DFT results

1. ZrO2:V,N (antipolar Pbca, V = 6.25% of cations, N = 3.12% of anions), zero external stress, random alloy modelled by one Zr30V2O62N2 SQS: LDA (remark: not checked against measurements) short lattice constant of the pseudocubic cell 4.966 angstrom, b_pc (a_pc ≤ b_pc ≤ c_pc) 5.015 angstrom, pseudocubic long-axis length 5.193 angstrom
2. hydroxylated monoclinic ZrO2 (-111) with a bridging OH density of 4.5 nm⁻², reaction O-H* + O-Zr(NEt2)3* → (O)2Zr(NEt2)2* + HNEt2 (later ligand exchange; following O-H* + Zr(NEt2)4 → O-Zr(NEt2)3* + HNEt2; the grafted Zr is bonded to two O of the surface), periodic cell with a 1.33 nm² cross section: RPBE//r2SCAN+rVV10 (remark: not checked against measurements) E_rxn to the separated products, at the best site found -1.12 eV, ΔE_rxn to the adsorbed products, prior to product desorption 0.12 eV